crystal; space group; case; theory; result
SeBr3; Cm; at 2 GPa; MGGAC; calculated direct band gap 1.893 eV
C2H6O2; P212121; -; HSE06+D3(BJ); "calculated direct band gap 7.485 eV; hole conductivity effective mass (directional harmonic mean) 5.384 m₀"
C12H10Cl2CdN2O4; P-1; -; rVV10; calculated direct band gap 2.365 eV
Be3CdS4; P-43m, cubic; at the lattice parameters of Be3ZnS4; PBEsol+D3(BJ); calculated direct band gap 2.941 eV